{"compound": "polar Pca2₁ HfO2 containing Ca on 3.12% of cation sites together with compensating O-site vacancies on 1.56% of O sites", "system": "(111) film at -2% biaxial strain, one quasi-random Hf31CaO63 cell", "method": "r2SCAN+rVV10", "Bader charge of Ca (average) [e]": 1.57, "Bader charge of Hf (average) [e]": 2.72, "Bader charge of O (average) [e]": -1.36}